First-principles data

With DD-r²SCAN, we obtain for the H–Si complex ($\mathrm{H_{i}}$–$\mathrm{Si_{Al}}$) in α-aluminium oxide (R-3c, rhombohedral) (net magnetization 1 μB (q = +1), 0 μB (q = 0), metastable geometry for q = +1) (remark: one charge is never the lowest (negative U); such values missed their lab check) a vertical emission energy for recombination of a conduction band electron with the defect in charge state +1 of 1.91 eV, a vertical optical transition energy for electron ionization at q = 0 of 7.38 eV, a vertical emission energy for radiative hole capture at charge state 0 of 2.77 eV and an E$_{opt}$ (vertical), hole photoionization to the valence band from charge +1 of 8.23 eV.

Calculations on boron-site copper in B1 N1 (F4̄3m, No. 216) (total spin moment of 1 μB in the -1 charge state and 0 μB in the -2 charge state) with r2SCAN (remark: such energies were too low in their lab check) yield a vertical emission energy for recombination of a conduction band electron with the defect in charge state -1 of 1.44 eV, a vertical optical transition energy for electron ionization at q = -2 of 2.26 eV, a vertical emission energy for radiative hole capture at charge state -2 of 2.74 eV and an E$_{opt}$ (vertical), hole photoionization to the valence band from charge -1 of 3.56 eV.

With HISS, we obtain for Pt incorporated on the Zr sublattice ($\mathrm{Pt_{Zr}}$) in baddeleyite (zirconium oxide) (overall spin moment 1 μB when the defect charge is +1, 0 μB when it is 0) (remark: such values missed their lab check) a vertical emission energy for recombination of a conduction band electron with the defect in charge state +1 of 3.70 eV and a vertical optical transition energy for electron ionization at q = 0 of 5.96 eV.

Calculations on the vacancy–Ti complex ($\mathrm{V_{Si}}$–$\mathrm{Ti_{Si}}$) in 4H-carborundum (P6$_3$mc, hexagonal) (h and k Si sites, moment 2 μB for q = 0 and 3 μB for q = -1, metastable structure for q = 0) with HISS (remark: the same atoms are lower as another defect; may be a broken-symmetry spin state; the spin is unsure; the pair isn't bound at some charges; such values missed their lab check) yield a vertical emission energy for recombination of a conduction band electron with the defect in charge state 0 of 1.94 eV, a vertical optical transition energy for electron ionization at q = -1 of 2.57 eV, a vertical emission energy for radiative hole capture at charge state -1 of 1.11 eV and an E$_{opt}$ (vertical), hole photoionization to the valence band from charge 0 of 1.74 eV.

With HISS, we obtain for the Ca–Be complex ($\mathrm{Ca_{Ga}}$–$\mathrm{Be_{Ga}}$) in wurtzite gallium mononitride (overall spin moment 1 μB when the defect charge is -1, 0 μB when it is -2) (remark: the pair isn't bound at some charges; such values missed their lab check) a vertical emission energy for recombination of a conduction band electron with the defect in charge state -1 of 1.47 eV, a vertical optical transition energy for electron ionization at q = -2 of 3.02 eV, a vertical emission energy for radiative hole capture at charge state -2 of 1.04 eV and an E$_{opt}$ (vertical), hole photoionization to the valence band from charge -1 of 2.58 eV.

Calculations on the vacancy–Ca complex ($\mathrm{V_{O}}$–$\mathrm{Ca_{Hf}}$) in monoclinic hafnium dioxide (P2$_1$/c, monoclinic) (3-fold Hf-coordinated O site, mean distance 2.08 Å, total magnetic moment 1 μB for q = -1 and 0 μB for q = -2, metastable configuration for q = -2) with DD-r²SCAN (remark: such values missed their lab check) yield a vertical emission energy for recombination of a conduction band electron with the defect in charge state -1 of 0.19 eV and a vertical optical transition energy for electron ionization at q = -2 of 2.05 eV.

Calculations on N on O's site next to a vacancy of O in bixbyite In2O3 (Ia-3) (net spin 1 μB at charge +2 and 0 μB at charge +1, in a metastable form at charge +2) with DD-r²SCAN (remark: one charge is never the lowest (negative U); such values missed their lab check) yield a vertical emission energy for recombination of a conduction band electron with the defect in charge state +2 of 0.83 eV and a vertical optical transition energy for electron ionization at q = +1 of 3.03 eV.

With HSE06, we obtain for the O–vacancy complex ($\mathrm{O_{i}}$–$\mathrm{V_{Ge}}$) in diamond-cubic germanium (overall spin moment 1 μB when the defect charge is -1, 0 μB when it is -2) (remark: such energies were too low in their lab check) a vertical emission energy for recombination of a conduction band electron with the defect in charge state -1 of 0.07 eV, a vertical optical transition energy for electron ionization at q = -2 of 0.33 eV, a vertical emission energy for radiative hole capture at charge state -2 of 0.46 eV and an E$_{opt}$ (vertical), hole photoionization to the valence band from charge -1 of 0.72 eV.

Calculations on Cr incorporated on the Hf sublattice ($\mathrm{Cr_{Hf}}$) in ordered Hf$_{0.5}$Zr$_{0.5}$O$_2$ (Pc, monoclinic) (overall spin moment 1 μB when the defect charge is +1, 2 μB when it is 0) with DD-r²SCAN (remark: such values missed their lab check) yield a vertical emission energy for recombination of a conduction band electron with the defect in charge state +1 of 3.80 eV and a vertical optical transition energy for electron ionization at q = 0 of 6.25 eV.

Calculations on Sb incorporated on the La sublattice ($\mathrm{Sb_{La}}$) in A-type lanthanum(III) oxide (net magnetization 0 μB (q = +2), 1 μB (q = +1), metastable geometry for q = +2) with DD-r²SCAN (remark: one charge is never the lowest (negative U); such values missed their lab check) yield a vertical emission energy for recombination of a conduction band electron with the defect in charge state +2 of 1.94 eV and a vertical optical transition energy for electron ionization at q = +1 of 5.12 eV.

With r2SCAN, we obtain for the vacancy–B complex ($\mathrm{V_{Si}}$–$\mathrm{B_{Si}}$) in zincblende Si$_{0.5}$Ge$_{0.5}$ (F-43m, cubic) (ordered-alloy cell, N↑ − N↓ equivalent to 2 μB with defect charge -1 and 1 μB with defect charge -2) (remark: the spin is unsure; the pair isn't bound at some charges; such energies were too low in their lab check) a vertical emission energy for recombination of a conduction band electron with the defect in charge state -1 of 0.11 eV, a vertical optical transition energy for electron ionization at q = -2 of 0.31 eV, a vertical emission energy for radiative hole capture at charge state -2 of 0.46 eV and an E$_{opt}$ (vertical), hole photoionization to the valence band from charge -1 of 0.67 eV.

Calculations on Pt on Si's site next to Te on Si's site in diamond cubic Si (Fd-3m) (net spin 0 μB at charge +2 and 1 μB at charge +1) with HSE06 (remark: such energies were too low in their lab check) yield a vertical emission energy for recombination of a conduction band electron with the defect in charge state +2 of 0.75 eV, a vertical optical transition energy for electron ionization at q = +1 of 1.02 eV, a vertical emission energy for radiative hole capture at charge state +1 of 0.12 eV and an E$_{opt}$ (vertical), hole photoionization to the valence band from charge +2 of 0.39 eV.

Calculations on Li incorporated on the Al sublattice ($\mathrm{Li_{Al}}$) in 2H-aluminium nitride (overall spin moment 2 μB when the defect charge is 0, 1 μB when it is -1) with DD-r²SCAN (remark: such values missed their lab check) yield a vertical emission energy for recombination of a conduction band electron with the defect in charge state 0 of 4.13 eV, a vertical optical transition energy for electron ionization at q = -1 of 5.84 eV, a vertical emission energy for radiative hole capture at charge state -1 of 0.81 eV and an E$_{opt}$ (vertical), hole photoionization to the valence band from charge 0 of 2.52 eV.

Calculations on the Sn–vacancy pair ($\mathrm{V_{C}}$–$\mathrm{Sn_{C}}$) in cubic diamond (carbon) (overall spin moment 2 μB when the defect charge is 0, 1 μB when it is -1) with HISS (remark: such values missed their lab check) yield a vertical emission energy for recombination of a conduction band electron with the defect in charge state 0 of 3.42 eV, a vertical optical transition energy for electron ionization at q = -1 of 3.51 eV, a vertical emission energy for radiative hole capture at charge state -1 of 2.51 eV and an E$_{opt}$ (vertical), hole photoionization to the valence band from charge 0 of 2.60 eV.

Calculations on the vacancy–Zn complex ($\mathrm{V_{As}}$–$\mathrm{Zn_{Ga}}$) in zincblende gallium monoarsenide (F-43m, cubic) (net magnetization 1 μB (q = +1), 0 μB (q = 0), metastable geometry for q = 0) with r2SCAN (remark: one charge is never the lowest (negative U); one charge would lose its carrier to a band; such energies were too low in their lab check) yield a vertical emission energy for recombination of a conduction band electron with the defect in charge state +1 of 0.40 eV and an E$_{opt}$ (vertical), hole photoionization to the valence band from charge +1 of 0.56 eV.

With HSE06, we obtain for the Ge–Al complex ($\mathrm{Ge_{Si}}$–$\mathrm{Al_{Si}}$) in quartz (silicon(IV) oxide) (P3$_2$21, trigonal) (net magnetization 2 μB (q = +1), 1 μB (q = 0), metastable geometry for q = +1) (remark: the pair isn't bound at some charges; such energies were too low in their lab check) a vertical emission energy for recombination of a conduction band electron with the defect in charge state +1 of 6.77 eV and an E$_{opt}$ (vertical), hole photoionization to the valence band from charge +1 of 1.06 eV.